Calculations on HfCu4Ag(100) (space group #216) with r2SCAN yield a surface energy of 1.83 J/m2.

Calculations on Ca9La2O12(02-21) (space group #164) with r2SCAN (remark: may be polar) yield a surface energy of 0.98 J/m2.